- first TS of Ta-O cleavage (Ta2O5 cluster model TaO(OH)2-OTaO(OH)2, etching species F⁻, aqueous), 3 further explicit waters, etchant at 1 mol/L, a path on which the metal first binds the new group; at this point: Ta-F forms: ωB97M-V/SMD//B3LYP-D4 Wiberg bond index of the Ta–O bond to the leaving group 0.86, intrinsic atomic orbital partial charge on the central tantalum atom 1.89 e, IAO atomic charge on the departing O atom -0.86 e, Ta-F Wiberg bond order (forming bond) 0.07
- intermediate of the TaO(OH)2-OTaO(OH)2 + HBr reaction (Ta2O5 cluster model, Ta–O cleavage, in water), 3 further explicit waters, etchant at 1 mol/L, its parts already together, a path on which the metal first binds the new group; at this point: with the bond whole and a new group other than water on the metal: ωB97M-V/SMD//B3LYP-D4 Wiberg bond index of the Ta–O bond to the leaving group 0.47, intrinsic atomic orbital partial charge on the central tantalum atom 1.81 e, IAO atomic charge on the departing O atom -0.81 e, Wiberg bond index of the newly formed Ta–Br bond 0.57
- second transition state in the aqueous cleavage of the Ta-O bond of TaO(OH)2-OTaO(OH)2 (a cluster model of Ta2O5) by NH2OH (by its O), 3 further explicit waters, etchant at 1 mol/L, a path on which the metal first binds the new group; at this point: H transfer: ωB97M-V/SMD//B3LYP-D4 Wiberg bond index of the Ta–O bond to the leaving group 0.62, intrinsic atomic orbital partial charge on the central tantalum atom 1.99 e, IAO atomic charge on the departing O atom -0.82 e
- second intermediate in the aqueous cleavage of the Ta-O bond of TaO(OH)2-OTaO(OH)2 (a cluster model of Ta2O5) by HF with H3O⁺, 3 further explicit waters, etchant at 1 mol/L, its parts already together, a path on which the metal first binds the new group; at this point: with the bond whole and a new group other than water on the metal: ωB97M-V/SMD//B3LYP-D4 Wiberg bond index of the Ta–O bond to the leaving group 0.44, intrinsic atomic orbital partial charge on the central tantalum atom 2.05 e, IAO atomic charge on the departing O atom -0.81 e, Wiberg bond index of the newly formed Ta–F bond 0.65
- fifth transition state in the aqueous cleavage of the Ta-O bond of TaO(OH)2-OTaO(OH)2 (a cluster model of Ta2O5) by H2O2 (keeping its O-O bond), 3 further explicit waters, etchant at 1 mol/L, a path on which the metal first binds the new group; at this point: Ta-O breaks: ωB97M-V/SMD//B3LYP-D4 Wiberg bond index of the Ta–O bond to the leaving group 0.08, intrinsic atomic orbital partial charge on the central tantalum atom 2.02 e, IAO atomic charge on the departing O atom -0.80 e
- the second transition state in the aqueous cleavage of the Ta-O bond of TaO(OH)2-OTaO(OH)2 (a cluster model of Ta2O5) by NH3, 3 further explicit waters, etchant at 1 mol/L, a path on which the metal first binds the new group; at this point: Ta-O breaks: ωB97M-V/SMD//B3LYP-D4 Wiberg bond index of the Ta–O bond to the leaving group 0.03, intrinsic atomic orbital partial charge on the central tantalum atom 1.92 e, IAO atomic charge on the departing O atom -0.81 e
- second transition state in the aqueous cleavage of the Ta-O bond of TaO(OH)2-OTaO(OH)2 (a cluster model of Ta2O5) by H2O2 (keeping its O-O bond), 3 further explicit waters, etchant at 1 mol/L, a path on which the metal first binds the new group; at this point: H transfer: ωB97M-V/SMD//B3LYP-D4 Wiberg bond index of the Ta–O bond to the leaving group 0.95, intrinsic atomic orbital partial charge on the central tantalum atom 1.98 e, IAO atomic charge on the departing O atom -0.81 e
- intermediate IM2 in the attack of HF on TaO(OH)2-OTaO(OH)2 (a molecular model of Ta2O5) leading to Ta–O cleavage in water, 3 further explicit waters, etchant at 1 mol/L, a path on which the metal first binds the new group; at this point: with the bond whole and a new group other than water on the metal: ωB97M-V/SMD//B3LYP-D4 Wiberg bond index of the Ta–O bond to the leaving group 0.45, intrinsic atomic orbital partial charge on the central tantalum atom 1.96 e, IAO atomic charge on the departing O atom -0.81 e, Wiberg bond index of the newly formed Ta–F bond 0.61